Simulation summary

Sn₂Ti₅B₈ [P3̄m1, #164] was studied in DFT-r2SCAN, where its formation enthalpy equals -0.9 eV atom⁻¹.
Within DFT-PBEsol, Au₃Nb₂Ti₃C₄ [P6₃/mmc, #194] is found to have a formation enthalpy of -0.6 eV atom⁻¹.
Ca3GaN3 [P63/m] was studied in DFT-r2SCAN, where its formation enthalpy equals -1.0 eV atom⁻¹.
WVTe₄ [Pmn2₁, #31] was studied in r²SCAN+rVV10, where its formation enthalpy equals -0.2 eV atom⁻¹.